Calculated properties

neutral Pd atom interacting with a neutral Re atom in vacuum, lowest electronic state found, head-on collision, by centre-of-mass energy by scalar-relativistic r2SCAN (remark: not checked against measurements) -> internuclear separation at closest approach for E = 300 eV 0.957 Å, internuclear separation at closest approach for E = 1000 eV 0.729 Å, internuclear separation at closest approach for E = 3000 eV 0.536 Å
Pb adatom on free-standing 1L 1H-WSe2 with one V_W point defect by r2SCAN+rVV10 (remark: this method missed its lab check) -> maximum binding energy over all sites, relative to the free atom (positive = bound) 3.39 eV, E_TS (through-sheet penetration, free atom = 0) -1.87 eV, lowest-energy-site energy with respect to bulk lead -0.29 eV, E_TS for penetration vs. bulk Pb 1.23 eV, energy at the most stable site relative to an adatom on the pristine sheet -2.47 eV, energy change from an adatom on the pristine sheet to the transition state for crossing the sheet -0.95 eV